Simulation summary

* tetragonal Ga3AsBi2 in I-4m2, tetragonal: DFT (PBEsol) (remark: metallic, and in good metals electrons carry most of the heat; the lattice part leaves out scattering by electrons, so may be too high) wavenumber of the lowest-lying optical phonon at the Brillouin zone centre (negative if imaginary) 31.03 cm-1, direction-averaged lattice contribution to the thermal conductivity at 300 K 6.789 W/mK, lattice thermal conductivity perpendicular to the c axis at 300 K 7.574 W/mK, c-axis component of the lattice thermal conductivity tensor at 300 K 5.218 W/mK, mean κ_lat of the monoisotopic crystal at T = 300 K 6.830 W/mK